formula & symmetry & theory & average Ge nearest-neighbor distance [Å] \\
\hline
Sn₂Si₄GeC & Cmm2 & DFT (r2SCAN) & 2.420 \\
Ge6SiC & Pm & DFT-PBEsol & 2.285 \\